At the rVV10 level, Sn2TiS4Se2 [C2/m] shows a ΔEf of -0.7 eV/atom.
According to r²SCAN, In substituting for Al (site 3 of 5) in TiAl3 [I4/mmm] (8.33% In) has a unit-cell parameter a of 3.891 angstrom, a c-axis lattice parameter of 33.95 angstrom, an average nearest-neighbor distance at the 12-coordinate dopant site of 2.904 angstrom and a change in average atomic volume of 3.005 %.
At the r²SCAN level, ordered Mg0.25Cd0.5Hg0.25Te [Amm2] shows a calculated maximum gap around the Fermi energy of 0.802 eV and a calculated energy separation between the highest filled and lowest empty states of 0.802 eV.
At the PET-OMat-S (machine-learned potential) level, Ag5Cu2 [R-3m] shows a ΔEf of 0.1 eV/atom.
At the r²SCAN+D3(BJ) level, ScSb3Se4S2 [Pm] shows a ΔEf of -0.7 eV/atom.
At the HSE12 level, CoNi5 [P4/mmm] shows a net spin moment of 1.0 Bohr magnetons per atom.
At the HISS level, L12 MnPd3 [Pm-3m] shows a net spin moment of 1.3 Bohr magnetons per atom.
According to PET-OMat-S (machine-learned potential), Li_Zn in ordered Cd0.75Zn0.25Se [P-43m] (1 in 4) has a ΔE_sub of -0.4 eV.
At the r²SCAN level, the (100) face of Hf2Ta3VC6 [C2/m] (14.1 Å film) shows an E_surf of 3.7 J/m2.
At the GGA-PBEsol level, LaIrSbO [P4/nmm] (remark: without LO-TO splitting) shows a maximum zone-center phonon frequency (no LO-TO splitting) of 379 cm⁻¹.
At the PET-OMat-S+D3(BJ) (machine-learned potential) level, P_S (site 1 of 2) in GaSH [P1] (1 in 8) shows a ΔE_sub of 1.8 eV.
At the r²SCAN+rVV10 level, Co_Rh in IrRh3 [Pm-3m] (1 in 24) shows an electronic density of states near the Fermi level (within about 0.4 eV) of 1.190 states/eV per atom, a spin polarization near EF of -0.34 %, a total spin moment per cell of 2.038 μB and a largest single-site spin moment (m_max) of 2.110 μB.
At the r²SCAN level, the (110) surface of ZnSnBi2 [I-42d] (9.1 Å film) shows an E_surf of 0.4 J/m2.
According to r²SCAN+rVV10, H_O (site 3 of 3) in Ta2Cr2O11 [R-3m] (1 in 22) (remark: doubtful) has a ΔE_sub of 3.0 eV.
According to HSE, the (010) surface of Rb2BaSn2Se4 [C2/m] (8.5 Å film) has a VBM depth below vacuum of 4.2 eV.
According to r²SCAN, the (11-20) face of ordered Ba0.5Ca0.5As [P-6m2] (14.2 Å film) has a mean distance to the closest neighbouring atom of 2.823 angstrom, a slab thickness between the outermost nuclei of 12.04 angstrom and a minimum interatomic distance of 2.530 angstrom.